Formula & Case & Method & Remark & Result \\
\hline
Hf$_{2}$Si$_{2}$O$_{5}$N$_{2}$ with an amorphous structure & reaction Si-O + HCl → Si-Cl + H-O of one molecule with one Si-O bond, at one 1.67 Å bond picked as typical, with the attacked Si bonded to 2 O and 2 N, and the leaving O to 2 Si at an angle of 129° to the bond & transition-state theory on r2SCAN+rVV10 & not checked against measurements; a learned potential made the glass; other bonds change too; the search is unsure in glasses with a metal; the highest of 2 saddles; rough, as the saddle's unstable mode wasn't resolved; no tunnelling or back reaction & decadic logarithm of the rate coefficient in s⁻¹ for a molecule in the site neighbouring the bond at 400 °C 11.0; log10 of the number of reactions per bond per second at 400 °C when equilibrated with the gas at 1 bar -8.3; decadic logarithm of the rate coefficient in s⁻¹ for a molecule in the site neighbouring the bond at 900 °C 11.7; log10 of the number of reactions per bond per second at 900 °C when equilibrated with the gas at 1 bar -2.6 \\
F migration toward the Si-terminated (011) face of IrSi from below & axes b < a < c, 1.3 F atoms/nm², from its most stable site 2.15 to 4.3 Å deep to that up to 2.15 Å deep & RPBE + harmonic transition-state theory on rescaled rev-vdW-DF2 geometries and vibrations & not checked against measurements; a whole plane shifted sideways, so it may depend on the slab's size & common logarithm of the first-order rate constant (s⁻¹) at 200 °C 8.4; common logarithm of the first-order rate constant (s⁻¹) at 300 °C 9.2; common logarithm of the first-order rate constant (s⁻¹) at 400 °C 9.8 \\
inward diffusion of B at the Si-terminated ZrSi2(021) surface & axes c < a < b, 1.6 B atoms/nm², from its most stable site on the surface to that up to 2.58 Å deep & BEEF-vdW + harmonic transition-state theory on rescaled rev-vdW-DF2 geometries and vibrations & not checked against measurements; the saddle leads to a state with a displaced host atom & common logarithm of the first-order rate constant (s⁻¹) at 200 °C 0.0; common logarithm of the first-order rate constant (s⁻¹) at 300 °C 2.3; common logarithm of the first-order rate constant (s⁻¹) at 400 °C 4.0 \\
amorphous InGaZnO4 & reaction In-O + NH3 → In-NH2 + H-O of one molecule with one In-O bond, at one 2.09 Å bond picked for a low transition state, with the attacked In bonded to 5 O, and the leaving O to 1 Zn and 2 In at angles of 93° and 132° to the bond & transition-state theory on r2SCAN+rVV10 & not checked against measurements; a learned potential made the glass; other bonds change too; the search is unsure in glasses with a metal; rough, as the saddle's unstable mode wasn't resolved; a higher saddle may lie on the way; no tunnelling or back reaction & decadic logarithm of the rate coefficient in s⁻¹ for a molecule in the site neighbouring the bond at 400 °C 8.1; decadic logarithm of the rate coefficient in s⁻¹ for a molecule in the site neighbouring the bond at 900 °C 10.1 \\
inward hopping of S at the Ru (10$\bar{1}$1) facet & 1.5 S atoms/nm², from its most stable site on the surface to that 2.15 to 4.3 Å deep & RPBE + harmonic transition-state theory on rescaled rev-vdW-DF2 geometries and vibrations & not checked against measurements; the saddle leads to a state with a displaced host atom & common logarithm of the first-order rate constant (s⁻¹) at 200 °C -48.5; common logarithm of the first-order rate constant (s⁻¹) at 300 °C -37.8; common logarithm of the first-order rate constant (s⁻¹) at 400 °C -30.3 \\
Zr$_{2}$Al$_{2}$O$_{7}$ with an amorphous structure & reaction Al-O + H2 → Al-H + H-O of one molecule with one Al-O bond, at one 1.83 Å bond picked as typical, with the attacked Al bonded to 5 O, and the leaving O to 2 Al and 1 Zr at angles of 105° and 152° to the bond & transition-state theory on r2SCAN+rVV10 & not checked against measurements; a learned potential made the glass; other bonds change too; may be several orders of magnitude too high; the search is unsure in glasses with a metal; no tunnelling or back reaction & decadic logarithm of the rate coefficient in s⁻¹ for a molecule in the site neighbouring the bond at 25 °C -11.9; log10 of the number of reactions per bond per second at 25 °C when equilibrated with the gas at 1 bar -29.7 \\
inward diffusion of Si at the Pt(111) surface & 2.1 Si atoms/nm², from its most stable site on the surface to that up to 2.15 Å deep & RPBE + harmonic transition-state theory on rescaled rev-vdW-DF2 geometries and vibrations & not checked against measurements; a lower route may have been missed; the saddle leads to a state with a displaced host atom & common logarithm of the first-order rate constant (s⁻¹) at 200 °C 5.9; common logarithm of the first-order rate constant (s⁻¹) at 300 °C 7.1; common logarithm of the first-order rate constant (s⁻¹) at 400 °C 7.9 \\
outward diffusion of O at the Al/Ru-terminated RuAl(110) surface & 1.3 O atoms/nm², from its most stable site up to 2.15 Å deep to that on the surface & RPBE + harmonic transition-state theory on rescaled rev-vdW-DF2 geometries and vibrations & not checked against measurements; almost no barrier, so only a formal rate & common logarithm of the first-order rate constant (s⁻¹) at 200 °C 13.0; common logarithm of the first-order rate constant (s⁻¹) at 300 °C 13.1; common logarithm of the first-order rate constant (s⁻¹) at 400 °C 13.1 \\